{"compound": "Ni2RhAl3", "space_group": "P4/mmm, No. 123", "method": "PET-OMat-S (machine-learned potential)", "remark": "without LO-TO splitting", "top zone-centre optical mode [cm^-1]": 359}
{"compound": "ordered Zn2Sn0.5Si0.5O4", "space_group": "F-43m, No. 216", "method": "SevenNet-0+D3(BJ) (machine-learned potential)", "remark": "without LO-TO splitting", "top zone-centre optical mode [cm^-1]": 752}